DFT results

Sn on Si's site near the interface of SiO2 on Si0.75Ge0.25(001) strained to Si (1.1 Å into the amorphous SiO2 from interface 1, at a site bonded to 4 O) was studied in DFT (r2SCAN) (remark: one site in one model; shallow levels aren't counted), where its stable charge from the valence band maximum to the conduction band minimum of Si0.75Ge0.25 equals 0.00 e.